First-principles data

- wurtzite-phase Al0.67Sc0.33N (0001) layer between two grounded Ru (0001) contacts, 8 cation planes thick, ordered alloy with zigzag chains of the rarer cation, hcp Ru strained to fit the film, abrupt single-domain model, with 1 N added for each outermost cation at its top interface, polarized away from the top interface: PBEsol with a finer k-mesh on r2SCAN+rVV10 geometries (remark: not checked against measurements; includes any change in the interface's reconstruction) energy change on adding nitrogen to the stoichiometric interface from N2 at 0 K, no correction applied 0.45 eV per N added
- a shorted capacitor of polar (Pca21) HfO2 (111) between Ru(0001) electrodes, 6 cation planes thick, hcp Ru strained to fit the film, abrupt single-domain model, polarization counted from cubic fluorite, with 1/2 N added for each outermost cation at its top interface, polarized away from the top interface: RPBE on r2SCAN+rVV10 geometries (remark: not checked against measurements; includes any change in the interface's reconstruction) energy change on adding nitrogen to the stoichiometric interface from N2 at 0 K, no correction applied 0.04 eV per N added